DFT results

When V_O near the orthorhombic Hf0.5Zr0.5O2(100)/amorphous SiO2 interface (1.8 Å into the orthorhombic Hf0.5Zr0.5O2 from interface 1, at a site bonded to 2 Hf + 1 Zr) is calculated with DFT-r2SCAN (remark: one site in one model; a metastable level in HSE06; the same calculation in HSE06 missed its lab check), the E(+1/0) − Ev, orthorhombic Hf0.5Zr0.5O2 is 3.32 eV, the E(0/-1) − Ev, orthorhombic Hf0.5Zr0.5O2 is 4.43 eV and the E(-1/-2) − Ev, orthorhombic Hf0.5Zr0.5O2 is 4.23 eV.